DFT results

Compound, Case, Method, Remark, Segregation energy from its most stable site in bulk Mo (negative if bound) (most stable site) [eV]
Zn at the Σ3 (111)[1-10] STGB in bcc Mo, solute coverage 1.45 atoms/nm², DFT (PBEsol), the same calculation in r2SCAN missed its lab check, -0.51